First-principles data

| formula | system | method | remark | result |
|---|---|---|---|---|
| clean Ru(0001) | reaction Ru(tmm)(CO)3 → C7H5O3Ru* + H* (by C-H scission; Ru(tmm)(CO)3 = tricarbonyl(trimethylenemethane)ruthenium) at a full inhibitor layer of ethanol (bound by EtOH → C2H5O* + ½ H2; 5.7 per nm²), less one molecule per cell,, cell footprint 1.57 nm² | optB88-vdW//r²SCAN+rVV10 | not checked against measurements; no path to this product was searched; the inhibitors move aside, over an unknown barrier | reaction energy from the separated reactants to the adsorbed products -1.76 eV |
| the reaction CH2CNH* → CH2CN* + H* on Ni/Si-terminated NiSi(111) | - | r²SCAN+rVV10//rev-vdW-DF2 | not checked against measurements | Δ_rE for separately adsorbed species -0.34 eV |
| N–Si bond cleavage in adsorbed SiN on Ir(211), leaving N* and Si* | - | r²SCAN+rVV10//rev-vdW-DF2 | not checked against measurements | Δ_rE for separately adsorbed species -0.61 eV |
| bare W(110) | reaction HfCl4 → HfCl3* + Cl* at a full inhibitor layer of 1,3-dimethylimidazol-2-ylidene (bound by IMe → C5H7N2* + ½ H2; 3.4 per nm²), 1.48 nm² cell | rev-vdW-DF2//r²SCAN+rVV10 | not checked against measurements; the inhibitors move aside, over an unknown barrier | reaction energy from the separated reactants to the adsorbed products -0.23 eV |
| clean 2×1 surface of pseudomorphic Si0.5Ge0.5(001) with the Si in-plane lattice parameter (in-plane strain −2.0%) | reaction AsH3(g) → AsH2* + H* (dissociative adsorption; AsH2 goes to the Ge atom and H to the Si atom) at the two atoms of one dimer (bare Si and bare Ge), cell cross-section 2.36 nm² parallel to the surface | HSE06-D3(BJ)//r²SCAN+rVV10 | not checked against measurements; one random arrangement of the alloy | energy of the product relative to the separated reactants -2.27 eV |
| Si(100)-(2×1), with one H on each dimer atom | etch step (*O)(*Si)(*SiH)SiH + H2O2(g) → (*Si)(*SiH)SiH(OH) + *OOH (H2O2 breaking the Si-O back bond; O inserted in one of its back bonds), 1.18 nm² cell | r²SCAN+rVV10 | not checked against measurements | E(product) − E(separated reactants) 0.29 eV |
| clean Co(0001) | reaction Ru(EtCp)2 → C14H17Ru* + H* (by C-H scission; Ru(EtCp)2 = bis(ethylcyclopentadienyl)ruthenium) at a full inhibitor layer of aniline (bound by aniline → C6H6N* + ½ H2; 2.0 per nm²), less one molecule per cell,, cell footprint 1.47 nm² | r²SCAN+rVV10 | not checked against measurements | reaction energy from the separated reactants to the adsorbed products -1.60 eV |
| amorphous Al2O3 with 7.2 OH per nm² | reaction [C4H10N]* + MoO2Cl2 → Cl* + [C4H10N]MoO2Cl* at a full inhibitor layer of butylamine (bound by BuNH2 + OH* → C4H10N* + H2O; 3.6 per nm²), less one molecule per cell,, 1.11 nm² cell | rev-vdW-DF2//r²SCAN+rVV10 | not checked against measurements; one patch of a glass that a learned potential made; other bonds change too; the slab has a lower form | reaction energy from the separated reactants to the adsorbed products -1.57 eV; energy of the separated products relative to the separated reactants 0.27 eV |
| methylated amorphous SiO2 with 2.8 Si-CH3/nm² and 1.4 OH/nm² (model of SiOCH) | reaction [C2H3O2]* + Ru(cymene)(chd) → [C2H3O2]Ru(cymene)* + chd (Ru(cymene)(chd) = (1,3-cyclohexadiene)(p-cymene)ruthenium) at a full inhibitor layer of acetic acid (bound by AcOH + OH* → C2H3O2* + H2O; 0.7 per nm²), cell footprint 1.45 nm² | HSE06-D3(BJ)//r²SCAN+rVV10 | not checked against measurements; one patch of a glass that a learned potential made; the slab may have a lower form | energy of the separated products relative to the separated reactants 2.12 eV |
| the reaction CH3OH* → CH2OH* + H* on Mo(110) precovered with 7.1 F per nm² | 1.12 nm² cell | rev-vdW-DF2 | not checked against measurements; the layer rearranges into a higher form than its reference, and a lower one may exist | Δ_rE for separately adsorbed species 0.18 eV |
| reaction HI* → H* + I* on Al-terminated θ-CuAl2(001) precovered with 13.7 O per nm² | 1.46 nm² of surface per periodic cell | optB88-vdW//rev-vdW-DF2 | not checked against measurements; the surface itself rearranges; the layer rearranges into a lower form than its reference; an adsorbed state may be short-lived; the layer has a lower arrangement that the search missed; may include a further rebuilding of the surface | Δ_rE for separately adsorbed species -2.78 eV |
| BH2* dissociation to BH* + H* at the (111) surface of rhodium | - | optB88-vdW//rev-vdW-DF2 | not checked against measurements | Δ_rE for separately adsorbed species -0.18 eV |
| the reaction SiHF* → SiH* + F* on Si-terminated hexagonal MoSi2(10-11) | - | r²SCAN+rVV10//rev-vdW-DF2 | not checked against measurements | Δ_rE for separately adsorbed species -0.22 eV |
| reaction RhCp(CO)* → Rh(CO)* + (Cp)* on Si-terminated MnP-type RhSi(011) (axes b < a < c) | - | r²SCAN+rVV10//rev-vdW-DF2 | this method puts whole depositions too far uphill | Δ_rE for separately adsorbed species 0.39 eV |
| decomposition of adsorbed CNH to adsorbed NH and adsorbed atomic carbon on Si-terminated CoSi2(111) | - | rev-vdW-DF2 | not checked against measurements; the surface itself rearranges | Δ_rE for separately adsorbed species 0.99 eV |
| SiIN(CH3)2* → SiN(CH3)2* + I* on the Si-terminated NbSi2(10-12) surface | - | optB88-vdW//rev-vdW-DF2 | not checked against measurements | Δ_rE for separately adsorbed species -0.41 eV |
| reaction Me-amd* → CH3NC(CH3)NCH2* + H* on Al/Ni-terminated NiAl(110) | Me-amd: N,N'-dimethylacetamidinate | RPBE//rev-vdW-DF2 | not checked against measurements | Δ_rE for separately adsorbed species 0.58 eV |
| carbon-bridged OSG (SiCOH) with bridging CH2:O = 1:3 (model Si32C16O48H32) | reaction Si-C + NH3 → Si-NH2 + H-C of one molecule with one Si-C bond, one site picked for a low-lying TS, d(Si–C) = 1.86 Å, attacked Si bound to 2 O + 2 C, leaving C to 2 H + 2 Si, ∠Si–C–X = 105°, 106°, 126° | rev-vdW-DF2 on r²SCAN+rVV10 geometries | the same calculation in r2SCAN+rVV10 missed its lab check on reaction energies; the glass is a bond-switching model | ΔE_rxn (vs. free molecule + empty glass, negative = favourable) -0.33 eV |
| reaction SiCl2N(CH3)2* → SiClN(CH3)2* + Cl* on Si-terminated ZrSi2(021) (axes c < a < b) | - | RPBE//rev-vdW-DF2 | not checked against measurements | Δ_rE for separately adsorbed species -0.39 eV |
| β-Si3N4(0001) with 6.0 NH2 and 6.0 NH per nm² | etch step (*N)2(*NH)SiBr + HF(g) + H2O(g) → (*N)2SiBrF···*NH2 + H2O(g) (HF adding across the Si-N back bond (to *NH), with H2O as the proton's relay), 1.50 nm² cell | rev-vdW-DF2//r²SCAN+rVV10 | not checked against measurements; other bonds change too; the product isn't quite the equation's | energy of the separated products relative to the separated reactants -1.14 eV; energy of reaction from infinitely separated reactants to surface-bound products prior to desorption -1.67 eV; desorption energy of the gas-phase product 0.53 eV |
| GeO2 (amorphous) | reaction Ge-O + H2O → Ge-OH + H-O of one molecule with one Ge-O bond, one representative site, d(Ge–O) = 1.75 Å, ∠Ge–O–Ge = 122°, attacked Ge bound to 4 O, leaving O to 2 Ge | PBE0-D3(BJ) on r²SCAN+rVV10 geometries | the same calculation in r2SCAN+rVV10 missed its lab check on reaction energies; a learned potential made the glass; the attacked bond doesn't fully break | ΔE_rxn (vs. free molecule + empty glass, negative = favourable) 0.35 eV |
| reaction NiCp2* → Ni(cyclo[CCHCHCHCH])(Cp)* + H* on Si-terminated NiSi2(111) | - | optB88-vdW//rev-vdW-DF2 | this method puts whole depositions too far uphill | Δ_rE for separately adsorbed species -1.11 eV |
| reaction acac* + HI* → Hacac* + I* on Ni(111) | Hacac: acetylacetone (enol), acac: acetylacetonate | RPBE//rev-vdW-DF2 | not checked against measurements | Δ_rE for separately adsorbed species -1.61 eV |
| TiCl2* + H* → TiCl* + HCl* on Si-terminated C54-TiSi2(111) | - | r²SCAN+rVV10//rev-vdW-DF2 | this method puts whole depositions too far uphill | Δ_rE for separately adsorbed species 1.30 eV |
| elementary step AlCl3F* → AlCl2F* + Cl* at the Al/Ir-terminated (110) surface of IrAl | - | rev-vdW-DF2 | this method puts whole depositions too far uphill | Δ_rE for separately adsorbed species -0.47 eV |
| CH3CH2CH2* → CH3CH2CH* + H* on the Si-terminated TaSi2(10-12) surface | - | optB88-vdW//rev-vdW-DF2 | not checked against measurements | Δ_rE for separately adsorbed species 0.20 eV |
| the reaction AlH(CH3)2Br* + ScBr2* → Al(CH3)2Br* + ScHBr2* on Al/Sc-terminated Al3Sc(111) | - | r²SCAN+rVV10//rev-vdW-DF2 | this method puts whole depositions too far uphill | Δ_rE for separately adsorbed species -0.15 eV |
| bare TiN(100) | reaction BuCCH → C6H9* + H* (by C-H scission, with the H going to the surface's N; BuCCH = 1-hexyne), 1.16 nm² cell | RPBE//r²SCAN+rVV10 | not checked against measurements | reaction energy from the separated reactants to the adsorbed products 0.94 eV |
| clean Cu(111) | reaction BuCHCH2 → C6H11* + H* (by C-H scission; BuCHCH2 = 1-hexene), cell footprint 0.88 nm² | optB88-vdW//r²SCAN+rVV10 | not checked against measurements | energy change from isolated reactants to adsorbed products, surface annealed -0.25 eV |
| *WOCl2 → *WOCl + *Cl on t-WSi2(112) (tetragonal phase, Si-terminated) | - | RPBE//rev-vdW-DF2 | this method puts whole depositions too far uphill | Δ_rE for separately adsorbed species -1.34 eV |
| reaction SiH2N(CH3)2* → N(CH3)2* + SiH2* on Si-terminated PtSi(011) (axes b < a < c) | - | RPBE//rev-vdW-DF2 | not checked against measurements | Δ_rE for separately adsorbed species -0.07 eV |
| *CH3NCCH → *CH3N + *CHC on the Al-terminated (100) facet of RuAl | - | rev-vdW-DF2 | not checked against measurements | Δ_rE for separately adsorbed species 0.67 eV |